{"formula": "YSc3AlN5", "sg": "Cm", "case": "Mn substituting for Sc (site 3 of 3), 1 in 9", "xc": "PBEsol+U", "total magnetic moment per cell [Bohr magnetons]": 4.001, "largest on-site spin moment [Bohr magnetons]": 3.970}
{"formula": "vanadium(IV) fluoride", "case": "molybdenum incorporated on the vanadium sublattice in a sheet, 1-in-4 replacement", "xc": "r2SCAN", "total magnetic moment per cell [Bohr magnetons]": 5, "largest on-site spin moment [Bohr magnetons]": 1.357}
{"formula": "ordered Mg0.75Hg0.25O", "sg": "Cmmm, orthorhombic", "case": "neutral mercury-site vacancy, 32-atom supercell", "xc": "PBE", "total magnetic moment per cell [Bohr magnetons]": 2, "largest on-site spin moment [Bohr magnetons]": 0.156}
{"formula": "barium nickel sulfide BaNiS2", "sg": "P4/nmm, tetragonal", "case": "aluminum incorporated on the nickel sublattice, 12.5% Al substitution", "xc": "PBE", "remark": "doubtful", "total magnetic moment per cell [Bohr magnetons]": 0.000, "largest on-site spin moment [Bohr magnetons]": 0.000}
{"formula": "tantalum niobium oxide TaNbO5", "sg": "Pm, monoclinic", "case": "neutral tantalum-site vacancy, 28-atom supercell", "xc": "LAK", "total magnetic moment per cell [Bohr magnetons]": 5, "largest on-site spin moment [Bohr magnetons]": 0.933}
{"formula": "ferroelectric lithium metatantalate", "case": "zirconium incorporated on the tantalum sublattice, 1-in-8 replacement", "xc": "PBEsol", "total magnetic moment per cell [Bohr magnetons]": 0.999, "largest on-site spin moment [Bohr magnetons]": 0.078}
{"formula": "InAl4P3As2", "sg": "Cm", "case": "neutral P vacancy (site 2 of 3), 30-atom cell", "xc": "PBE", "remark": "doubtful", "total magnetic moment per cell [Bohr magnetons]": 0.332, "largest on-site spin moment [Bohr magnetons]": 0.026}
{"formula": "cadmium monosulfide", "sg": "I-4m2, tetragonal", "case": "manganese incorporated on the cadmium sublattice, 12.5% Mn-doped, under +2% (001) epitaxial strain", "xc": "optB88-vdW", "total magnetic moment per cell [Bohr magnetons]": 5, "largest on-site spin moment [Bohr magnetons]": 4.523}
{"formula": "Zn2GaAl3O8", "sg": "R-3m", "case": "Li substituting for Zn, 1 in 4", "xc": "PBEsol", "total magnetic moment per cell [Bohr magnetons]": 0.992, "largest on-site spin moment [Bohr magnetons]": 0.131}
{"formula": "ZnCl2", "sg": "I-42d", "case": "Ag substituting for Zn, 1 in 10", "xc": "r2SCAN+rVV10", "total magnetic moment per cell [Bohr magnetons]": 1, "largest on-site spin moment [Bohr magnetons]": 0.371}
{"formula": "Al6 N1 P5", "sg": "P31m, trigonal", "case": "neutral phosphorus-site vacancy (site 2 of 2), 36-atom supercell", "xc": "PBEsol", "remark": "doubtful", "total magnetic moment per cell [Bohr magnetons]": 0.248, "largest on-site spin moment [Bohr magnetons]": 0.013}
{"formula": "ordered MgS0.5Se0.5", "sg": "R3m, rhombohedral", "case": "indium incorporated on the magnesium sublattice (next to 3 S and 1 Se), 1-in-14 replacement", "xc": "PBEsol+D3(BJ)", "total magnetic moment per cell [Bohr magnetons]": 0.926, "largest on-site spin moment [Bohr magnetons]": 0.294}
{"formula": "thortveitite-type manganese(II) pyrovanadate", "case": "copper incorporated on the manganese sublattice, 1-in-6 replacement", "xc": "PBE", "remark": "not the ground state", "total magnetic moment per cell [Bohr magnetons]": 24, "largest on-site spin moment [Bohr magnetons]": 3.682}
{"formula": "ordered Mg0.8Zn0.2O", "sg": "Immm, orthorhombic", "case": "nitrogen incorporated on the oxygen sublattice (site 1 of 3), 1-in-25 replacement", "xc": "PBE+D3", "total magnetic moment per cell [Bohr magnetons]": 1, "largest on-site spin moment [Bohr magnetons]": 0.588}
{"formula": "ordered LiTa0.5Nb0.5O3", "sg": "R3, rhombohedral", "case": "molybdenum incorporated on the tantalum sublattice, 1-in-4 replacement", "xc": "PBE", "remark": "doubtful", "total magnetic moment per cell [Bohr magnetons]": 1, "largest on-site spin moment [Bohr magnetons]": 0.668}
{"formula": "LiPSe2", "sg": "Cc", "case": "I substituting for Se (2-fold site), under +2.4% of biaxial strain in the (100) plane (on the ordered crystal's own axes), 1 in 16", "xc": "RPBE", "remark": "doubtful", "total magnetic moment per cell [Bohr magnetons]": 0.038, "largest on-site spin moment [Bohr magnetons]": 0.004}
{"formula": "chromic sulfide", "sg": "R-3, rhombohedral", "case": "neutral boron interstitial, 30-atom supercell", "xc": "PBE0", "remark": "doubtful", "total magnetic moment per cell [Bohr magnetons]": 1}
{"formula": "ordered BiSbS1.5Te1.5", "case": "lead incorporated on the antimony sublattice (6-fold site) in a sheet, 1-in-4 replacement", "xc": "PBE", "remark": "doubtful", "total magnetic moment per cell [Bohr magnetons]": 0.493, "largest on-site spin moment [Bohr magnetons]": 0.034}
{"formula": "Li4NH", "sg": "C2/c", "case": "O substituting for N, 1 in 4", "xc": "PBE", "total magnetic moment per cell [Bohr magnetons]": 0.956, "largest on-site spin moment [Bohr magnetons]": 0.021}
{"formula": "kalsilite (KAlSiO4)", "sg": "P63, hexagonal", "case": "nitrogen incorporated on the oxygen sublattice (2-fold site), 12.5% N substitution", "xc": "LDA", "total magnetic moment per cell [Bohr magnetons]": 1, "largest on-site spin moment [Bohr magnetons]": 0.649}
{"formula": "ordered InTe0.5Se0.25S0.25", "sg": "P3m1, trigonal", "case": "phosphorus incorporated on the selenium sublattice, 1-in-4 replacement", "xc": "LDA", "remark": "doubtful", "total magnetic moment per cell [Bohr magnetons]": 0.202, "largest on-site spin moment [Bohr magnetons]": 0.034}
{"formula": "indium aluminum nitride In2AlN3", "sg": "P3m1, trigonal", "case": "neutral nitrogen-site vacancy (next to 3 Al and 1 In), 24-atom supercell", "xc": "PBE", "remark": "doubtful", "total magnetic moment per cell [Bohr magnetons]": 0.002, "largest on-site spin moment [Bohr magnetons]": 0.000}
{"formula": "ordered MoS0.5Se0.5Te", "sg": "P3m1, trigonal", "case": "iron incorporated on the molybdenum sublattice (next to 3 S and 3 Te), 1-in-8 replacement", "xc": "LDA", "total magnetic moment per cell [Bohr magnetons]": 2.001, "largest on-site spin moment [Bohr magnetons]": 1.943}
{"formula": "scandium lutetium aluminum oxide ScLuAl2O6", "sg": "P-3m1, trigonal", "case": "fluorine incorporated on the oxygen sublattice (site 1 of 3), 1-in-18 replacement", "xc": "PBEsol", "total magnetic moment per cell [Bohr magnetons]": 0.900, "largest on-site spin moment [Bohr magnetons]": 0.219}
{"formula": "As2 Ni1 O4", "sg": "P42/mbc, tetragonal", "case": "neutral arsenic-site vacancy, 28-atom supercell", "xc": "PBEsol", "total magnetic moment per cell [Bohr magnetons]": 7, "largest on-site spin moment [Bohr magnetons]": 1.589}
{"formula": "germanium(IV) selenide", "sg": "Fdd2, orthorhombic", "case": "antimony incorporated on the germanium sublattice (site 1 of 2), 16.7% Sb substitution", "xc": "WC", "total magnetic moment per cell [Bohr magnetons]": 1, "largest on-site spin moment [Bohr magnetons]": 0.283}
{"formula": "ordered In0.75Ga0.25Te0.25Se0.75", "sg": "P3m1, trigonal", "case": "antimony incorporated on the selenium sublattice (site 1 of 3), 1-in-12 replacement", "xc": "r2SCAN+D3(BJ)", "total magnetic moment per cell [Bohr magnetons]": 0.996, "largest on-site spin moment [Bohr magnetons]": 0.174}
{"formula": "Al2NP", "sg": "P3m1", "case": "Cd substituting for Al (4-fold site), 5.56% Cd", "xc": "r2SCAN0", "remark": "doubtful", "total magnetic moment per cell [Bohr magnetons]": 0.003, "largest on-site spin moment [Bohr magnetons]": 0.001}
{"formula": "LiOH", "case": "neutral H vacancy in a sheet, 24-atom cell", "xc": "PBE+D3(BJ)", "total magnetic moment per cell [Bohr magnetons]": 1, "largest on-site spin moment [Bohr magnetons]": 0.946}
{"formula": "manganese nickel titanium oxide MnNiTi2O6", "sg": "R3, rhombohedral", "case": "neutral nickel-on-manganese antisite defect, 40-atom supercell", "xc": "LDA", "total magnetic moment per cell [Bohr magnetons]": 9, "largest on-site spin moment [Bohr magnetons]": 4.114}
{"formula": "Br2 Cl1 La1", "sg": "Pm, monoclinic", "case": "calcium incorporated on the lanthanum sublattice (next to 7 Br and 2 Cl), 25% Ca substitution", "xc": "PW91", "total magnetic moment per cell [Bohr magnetons]": 1, "largest on-site spin moment [Bohr magnetons]": 0.310}
{"formula": "ordered Ge0.5Si0.5C", "sg": "P-4m2, tetragonal", "case": "indium incorporated on the germanium sublattice, 1-in-8 replacement", "xc": "r2SCAN", "remark": "doubtful", "total magnetic moment per cell [Bohr magnetons]": 0.357, "largest on-site spin moment [Bohr magnetons]": 0.030}